DFT results

At the r2SCAN+rVV10 level, the reaction Hf(NEtMe)4 → HfC12H32N4(H)* (in which the surface's O-H bond parts, with what it took from the surface in brackets; Hf(NEtMe)4 = tetrakis(ethylmethylamido)hafnium) at a full inhibitor layer of trimethoxy(propyl)silane (bound by Si(nPr)(OMe)3 + H* → SiC5H13O2* + CH4O; 2.5 per nm²), less one molecule per cell, on a-HfO2 slab with 6.7 surface OH per nm² (surface cell area 1.19 nm²) (remark: one patch of a glass that a learned potential made) shows a reacting N-H distance at the transition state of 1.34 Å, a reacting O-H distance at the transition state of 1.21 Å and a reacting Hf-O distance at the transition state of 4.32 Å. At the r2SCAN on r2SCAN+rVV10 geometries level, a C atom (in C4FeO4; bonded to O and Fe; one of 2 alike) of reacted Fe(CO)5 (split into C4FeO4 (on Cu) and CO (on Cu)) on clean (111) surface of copper (areal coverage of 1.14 per square nanometer) (remark: other products may be lower) shows a Bader charge on C in the ground state of 0.92 e, a Bader charge on core-ionised C, counting the hole's positive charge of 0.28 e and a change in adsorbate Bader electron population from the ground state to the core-hole state (overestimates electron transfer) of 0.86. According to CCSD(T)//ωB97X-D3(BJ), the reaction SiI3(g) → SiI2(g) + I(g) (remark: not checked against measurements) has a ΔE_diss(0 K) of 1.46 eV. According to optB88-vdW//rev-vdW-DF2, NH2 adsorbed on the (0001) face of ruthenium with an existing adlayer of 2.5 acac/nm² (1.59 nm² cell, acac: acetylacetonate) (remark: the same calculation in rev-vdW-DF2 missed its lab check on clean surfaces; the clean surface's cell may differ in width) has a change in adsorption energy relative to the clean surface (positive = weaker binding) of 0.00 eV. According to r2SCAN+rVV10//rev-vdW-DF2, Mo(PhEt)2 adsorbed on Mo(110) precovered with 9.1 O per nm² (1.75 nm² cell, PhEt: ethylbenzene) (remark: the same calculation in rev-vdW-DF2 missed its lab check on clean surfaces; includes a transfer of charge that depends on the cell, and is probably overstated; it binds differently on the clean surface) has a change in adsorption energy relative to the clean surface (positive = weaker binding) of 0.47 eV. At the HSE06 level, O-site vacancy in 5:1 In:Zn amorphous oxide (cation atomic ratio) (averaged over sites) (remark: a learned potential made the glass; probably too shallow; leaves out levels buried in the valence band, so may be too shallow; some of its traps are shallow in r2SCAN, and may ionise in a larger cell) shows a filled Kohn-Sham defect level relative to the conduction band minimum, charge 0 of -0.69 eV. At the HSE06 level, the N_As–V_As center in GaAs (charge 0, spin 1/2, about C1 symmetry, nucleus: Ga with 4 As at 2.45 to 2.46 Å, 4.09 Å from the atom with the most spin) (remark: this charge is never the stable one; the isotropic part lacks core polarization) shows a ⁶⁹Ga A-tensor eigenvalue of least magnitude of 81.9 MHz, a middle principal value of A(⁶⁹Ga) by magnitude of 83.6 MHz and a largest-magnitude principal value of the ⁶⁹Ga hyperfine tensor of 97.8 MHz. According to DD-PBE0 on HSE06 geometries, the V_B–V_N center in c-BN (+2 charge state, spin-1, near-C_3v symmetry) has a combined contribution of all boron atoms to the net spin magnetisation of -0.03 electrons and a combined contribution of all nitrogen atoms to the net spin magnetisation of 2.03 electrons. At the rev-vdW-DF2 level, W in place of one Al atom in the top plane of the Al/Ru-terminated RuAl(110) surface (remark: this method missed its lab check on pure metals) shows an energy to replace one aluminum atom with tungsten using the elemental solids as reservoirs of 1.00 eV and an E_segr from a like site at 4.2 Å depth to this site (negative if exothermic) of 0.69 eV. According to PBE0-D3(BJ)//ωB97X-D3(BJ), Cl⁻ formation from gaseous MoF2Cl2 by electron-induced ion-pair dissociation, leaving MoF2Cl⁺ (remark: not checked against measurements) has a thermodynamic threshold energy at 0 K of 9.08 eV. At the transition-state theory on optB88-vdW//r2SCAN+rVV10 (no better than guessing on published processes) level, the initial uptake of (1-ethyl-1,4-cyclohexadiene)(ethylbenzene)ruthenium with no inhibitor on adsorbate-free Ru(0001) against model SiOCH (methylated a-SiO2, 2.8 Si-bound CH3 and 1.4 OH per square nanometre) (precursor pressure at the surface 10 Pa) (remark: r2SCAN+rVV10 missed its lab check on sticking probabilities; first steps on ideal surfaces, not a film's selectivity; one patch of a glass that a learned potential made; the limits are for a further step that takes 1 s or no time; the slab may have a lower form; this approach missed its lab check on selectivity; uptake on Ru(0001) may be too high; uptake on SiOCH may be too low) shows a lower estimate of log10 of the relative uptake rate, Ru(0001) vs. SiOCH, at T = 150 °C of 8.7, a lower estimate of log10 of the relative uptake rate, Ru(0001) vs. SiOCH, at T = 250 °C of 8.3, a lower estimate of log10 of the relative uptake rate, Ru(0001) vs. SiOCH, at T = 350 °C of 7.9, a log10(uptake rate on Ru(0001) / uptake rate on SiOCH) at 150 °C, upper limit of 10.7, a log10(uptake rate on Ru(0001) / uptake rate on SiOCH) at 250 °C, upper limit of 12.4 and a log10(uptake rate on Ru(0001) / uptake rate on SiOCH) at 350 °C, upper limit of 12.8. At the ωB97X-D3(BJ) level, the gas-phase reaction HfI4 + Si(OH)(NH2)3 → Hf(OSi(NH2)3)I3 + HI (second reactant: a molecular model of a silanol on nitride; surface modeled: silicon nitride) shows an internuclear separation of the reacting Hf–I bond in the first reactant of 2.64 Å, a MBO(Hf–I) for the reacting bond in the first reactant of 1.26, a Hirshfeld charge of Hf in the first reactant of 0.39 e, an internuclear distance of the reacting H–O bond in the second reactant of 0.96 Å and a Mayer bond index for the H-O bond that reacts in the second reactant of 0.94. At the detailed balance with unit sticking on rev-vdW-DF2 level, HCl on Si-terminated TiSi(210) (b < c < a setting) (remark: this method missed its lab check on binding energies) shows a log10 of the desorption rate constant in s⁻¹ at 200 °C of 9.9, a log10 of the desorption rate constant in s⁻¹ at 300 °C of 10.6 and a log10 of the desorption rate constant in s⁻¹ at 400 °C of 11.1. According to DD-RSH-CAM, P_F in trigonal YOF (remark: a charge may not be stable; the host's gap may be too wide) has an acceptor level (0/−1) above E_v of 5.32 eV, an acceptor level (0/−1) below E_c of 3.20 eV, a double acceptor level (−1/−2) above E_v of 5.38 eV and a double acceptor level (−1/−2) below E_c of 3.14 eV. According to PBE0-D3(BJ)/SMD//B3LYP-D4, the aqueous cleavage of the Si-N bond of Si(NH2)2F-NHSiH3 (a cluster model of silicon nitride) by HF with HCl (3 further explicit waters, etchant at 1 mol/L, its parts already together, associative path) (remark: this method missed its lab check; the change with temperature is unreliable; probably overstates the barrier, as another protonated group would leave first; ωB97M-V's Si-N barriers are far below those from measured etch rates) has a log10 of the Eyring rate constant per bond (s⁻¹) at 80 °C and 1 M preassociated etchant of 8.1. At the r2SCAN level, a Ga atom (with a share of the trapped electrons; neighbours O at 1.84, 1.91 and 1.97 Å; nearest metal In at 2.55 Å; 2.6 Å from the defect) at an O vacancy holding one H (charge -1; as H on metal; the missing O was bonded to 1 In, 1 Ga and 1 Zn; nearest metals In at 2.0 Å, Zn at 2.1 Å, Ga at 2.6 Å, Ga at 3.2 Å and Zn at 3.5 Å) in amorphous InGaZnO_x (In/Ga/Zn molar ratio 1/2/1) (remark: such values missed their lab check; a learned potential made the glass; metals trap two of the electrons, and in HSE06 such forms are almost never as stable as charge +1; includes a lasting rearrangement of the glass) shows a ⁷¹Ga quadrupolar coupling constant C_Q of 27.2 MHz and a η_Q of 0.18.